First-principles data

Q: What does r2SCAN give for trigonal MgCO3 (magnesium carbonate) (space group P321) (T/K = 300)?
A: The cubic force at classical thermal amplitudes (% of harmonic) is 12, the % of heat-carrying phonon scattering from 4ph processes is 9 and the wave-like tunneling share of κ_L in percent is 5.

Task: estimate the r2SCAN result for orthorhombic RuS2 (ruthenium disulfide) (space group Pnnm) (T/K = 300).
Answer: median free path of the heat carriers 88 nm, v_median of heat-carrying phonons 4.0 km s⁻¹ and median τ of heat-carrying phonons 20 ps

Q: What does r²SCAN+rVV10 give for cubic ordered Mg0.75Cd0.25Se (space group P-43m) (T/K = 300)?
A: The ω at 50% κ_ph accumulation (100 nm grains) is 59 cm-1 and the ω at 90% κ_ph accumulation (100 nm grains) is 125 cm-1.

Task: estimate the r2SCAN result for Cu2SnO3 (space group Imm2).
Answer: formation energy -0.85 eV atom⁻¹

Q: What does r²SCAN+U give for ZnCr2O4 (space group Fd-3m) (at 300 K)?
A: The κ_lat is 47 W/mK, the phonon thermal conductivity of the isotopically pure crystal is 48 W/mK, the lattice thermal conductivity κ_L for 100 nm grains is 17 W/mK, the lattice contribution to the thermal diffusivity is 16 mm²/s, the C_V/V is 2.91 MJ/(m³ K) and the heat-capacity-weighted anharmonic linewidth (% of frequency) is 0.53.

Q: What does r2SCAN give for EuB3O6 (space group C2/c) (remark: has imaginary modes)?
A: The most imaginary phonon frequency is -37 cm-1.

Task: estimate the r2SCAN result for Zn2GeS4 (space group I-42m) (at 300 K).
Answer: lattice thermal conductivity along the a axis within a single 100 nm grain 4.1 W/mK, lattice thermal conductivity along the b axis within a single 100 nm grain 4.1 W/mK and c-axis lattice thermal conductivity of a single 100 nm grain 7.2 W/mK

Task: estimate the HSE06 + SOC result for rhombohedral Al1 Cd1 Sb1 Te1 (space group R3m).
Answer: undoped thermopower at 900 K with ∇T along a -489 μV K⁻¹ and thermoelectric power of the undoped crystal parallel to the c axis at 900 K -500 μV K⁻¹